Calculated properties

Crystal  Case  Functional  Remark  Result
decomposition of chemisorbed SiCl into chlorine and silicon adatoms on Rh(211) pre-covered with 23.4 silicon atoms per nm²  surface cell area 1.07 nm²  harmonic transition-state theory on rev-vdW-DF2  this method missed its lab check on clean surfaces' barriers; the surface itself rearranges; the layer rearranges into a lower form than its reference; an adsorbed state may be short-lived; the layer has a lower arrangement that the search missed; the barrier may be far too high, as the path may not begin at the reactant's lowest pose; counts from the reactant's rearranged layer; the top may be too high, as its layer is in a higher form than the reactant's; only an estimate, as no saddle converged; may be too fast, as any rise to the separated fragments isn't counted  log10(k1/s⁻¹), forward step, T = 200 °C 6.5; log10(k1/s⁻¹), forward step, T = 300 °C 7.6; log10(k1/s⁻¹), forward step, T = 400 °C 8.3
the reaction Ru(C2H5)Cp(CO)2* → RuCp(CO)2* + C2H5* on Ru(0001) precovered with 10.1 H per nm²  1.59 nm² cell  harmonic transition-state theory on RPBE//rev-vdW-DF2  the search may have missed a lower arrangement of the layer; may be too fast, as any rise to the separated fragments isn't counted  log10(k1/s⁻¹), forward step, T = 200 °C 6.7; log10(k1/s⁻¹), forward step, T = 300 °C 7.8; log10(k1/s⁻¹), forward step, T = 400 °C 8.6; common logarithm of the reaction probability per surface collision from the gas phase at 300 °C, layer blocking not included -11.7
reaction Mo(CH2CHCH2)Cp(CO)2* → MoCp(CO)2* + CH2CHCH2* on Mo(110) precovered with 1.7 CH2CHCH2 per nm²  surface cell area 1.75 nm²  harmonic transition-state theory on optB88-vdW//rev-vdW-DF2  the same calculation in rev-vdW-DF2 missed its lab check on clean surfaces' barriers; an adsorbed state may be short-lived; may be too fast, as any rise to the separated fragments isn't counted  log10(k1/s⁻¹), forward step, T = 200 °C 12.4; log10(k1/s⁻¹), forward step, T = 300 °C 12.7; log10(k1/s⁻¹), forward step, T = 400 °C 12.9
reaction CuI* + SiH3* → Cu* + SiH3I* on Cu(111)  -  harmonic transition-state theory on optB88-vdW//rev-vdW-DF2  the same calculation in rev-vdW-DF2 missed its lab check on barriers  log₁₀(k1/s⁻¹), forward step, per site with θ = 1 for each adsorbed reactant, T = 200 °C 0.7; log₁₀(k1/s⁻¹), forward step, per site with θ = 1 for each adsorbed reactant, T = 300 °C 2.7; log₁₀(k1/s⁻¹), forward step, per site with θ = 1 for each adsorbed reactant, T = 400 °C 4.0; log₁₀(k_−1/s⁻¹), reverse step, per site with θ = 1 for each reacting adsorbate, T = 300 °C 12.4
reaction Sc(cyclo[CCHCHCHCH])CpCl* → ScCpCl* + cyclo[CCHCHCHCH]* on Al/Sc-terminated Al3Sc(111)  -  harmonic transition-state theory on r2SCAN+rVV10//rev-vdW-DF2  the same calculation in rev-vdW-DF2 missed its lab check on barriers  log10(k1/s⁻¹), forward step, T = 200 °C 5.5; log10(k1/s⁻¹), forward step, T = 300 °C 6.8; log10(k1/s⁻¹), forward step, T = 400 °C 7.7; log₁₀(k_−1/s⁻¹), reverse step, per site with θ = 1 for each reacting adsorbate, T = 300 °C 8.2
decomposition of surface-bound CH3F to surface-bound CH3 and fluorine adatom on Ir(211)  -  harmonic transition-state theory on optB88-vdW//rev-vdW-DF2  the same calculation in rev-vdW-DF2 missed its lab check on barriers  log10(k1/s⁻¹), forward step, T = 200 °C 0.9; log10(k1/s⁻¹), forward step, T = 300 °C 2.8; log10(k1/s⁻¹), forward step, T = 400 °C 4.2; log₁₀(k_−1/s⁻¹), reverse step, per site with θ = 1 for each reacting adsorbate, T = 300 °C -8.0; log₁₀ of the surface reaction probability per collision from the gas phase at 300 °C -8.6
CH3CC* → CH2CC* + H* on the Al-terminated Al3Ti(110) surface  -  harmonic transition-state theory on r2SCAN+rVV10//rev-vdW-DF2  the same calculation in rev-vdW-DF2 missed its lab check on barriers  log10(k1/s⁻¹), forward step, T = 200 °C 0.2; log10(k1/s⁻¹), forward step, T = 300 °C 2.4; log10(k1/s⁻¹), forward step, T = 400 °C 4.0; log₁₀(k_−1/s⁻¹), reverse step, per site with θ = 1 for each reacting adsorbate, T = 300 °C 4.4
surface reaction Al(N(CH3)3)_ads → Al_ads + N(CH3)3_ads on Al/Rh-terminated RhAl(110)  -  harmonic transition-state theory on RPBE//rev-vdW-DF2  -  log10(k1/s⁻¹), forward step, T = 200 °C 2.7; log10(k1/s⁻¹), forward step, T = 300 °C 4.6; log10(k1/s⁻¹), forward step, T = 400 °C 5.9; log₁₀(k_−1/s⁻¹), reverse step, per site with θ = 1 for each reacting adsorbate, T = 300 °C 11.7